We ran optB88-vdW//rev-vdW-DF2 on Rh(acac)2 on Rh(111) with 23.5 preadsorbed B atoms per nm² (1.57 nm² cell, acac: acetylacetonate) (remark: the same calculation in rev-vdW-DF2 missed its lab check on clean surfaces; the surface itself rearranges; the layer rearranges into a higher form than its reference, and a lower one may exist; the layer has a lower arrangement that the search missed; the search may have missed a lower arrangement of the layer; it binds differently on the clean surface) and found that its change in adsorption energy relative to the clean surface (positive = weaker binding) is -1.49 eV.

When CH3OH adsorbed on ethylbenzene-precovered Ru(10-15) (1.8 PhEt/nm²) (1.69 nm² cell, PhEt: ethylbenzene) is calculated with r²SCAN+rVV10//rev-vdW-DF2 (remark: the same calculation in rev-vdW-DF2 missed its lab check on clean surfaces; the clean surface's cell may differ in width), the change in adsorption energy relative to the clean surface (positive = weaker binding) is 0.41 eV.

We ran RPBE//rev-vdW-DF2 on SiHCl3_ad on the CoSi(100) facet terminated by both Co and Si and already bearing O adatoms at an areal density of 7.7 nm⁻² (1.17 nm² cell) (remark: the same calculation in rev-vdW-DF2 missed its lab check on clean surfaces; the surface itself rearranges; the layer rearranges into a lower form than its reference; an adsorbed state may be short-lived; it may split as it lands; a pose with a barely broken bond is lower; the layer has a lower arrangement that the search missed; it binds differently on the clean surface) and found that its change in adsorption energy relative to the clean surface (positive = weaker binding) is 0.14 eV.

When CoCp adsorbed on Si-terminated CoSi2(111) precovered with 2.0 Co(Cp) per nm² (1.49 nm² cell) is calculated with rev-vdW-DF2 (remark: this method missed its lab check on clean surfaces; the clean surface's cell may differ in width), the change in adsorption energy relative to the clean surface (positive = weaker binding) is 0.50 eV.